Task: estimate the r2SCAN+rVV10 result for PtPS4 in No. 2.
Answer: formation energy -0.2 eV per atom

Task: estimate the DFT (r2SCAN) result for AgPd2Te3 in P-3m1.
Answer: formation energy -0.3 eV per atom

Task: estimate the r2SCAN+rVV10 result for CaMg5Cl12 in No. 12.
Answer: formation energy -2.3 eV per atom

Task: estimate the DFT (r2SCAN) result for Sr2InReN4 in No. 2.
Answer: formation energy -0.8 eV per atom

Q: What does DFT (r2SCAN) give for HfTi2B4 in Immm?
A: The formation energy is -1.0 eV per atom.

Q: What does DFT (r2SCAN) give for Y5BS4 in No. 87?
A: The formation energy is -2.0 eV per atom.

Task: estimate the DFT (r2SCAN) result for BaSr3In3 in No. 166.
Answer: formation energy -0.4 eV per atom

Q: What does DFT (r2SCAN) give for Hf4Mn3Cu in No. 47?
A: The formation energy is 0.0 eV per atom.